Q: What does optB88-vdW give for a nickel-on-copper substitution (8-fold site) in Ca2MgCu3Sn4 [C222] (1 in every 9 substituted) (remark: doubtful: it includes the strain energy of another functional's geometry)?
A: The substitution energy is -0.06 eV.

Q: What does HSE06 hybrid DFT give for an antimony-on-phosphorus substitution (site 2 of 3) in Ga4BP5 [I-4m2] (1 in every 25 substituted) (remark: doubtful: it includes the strain energy of another functional's geometry)?
A: The substitution energy is 0.78 eV.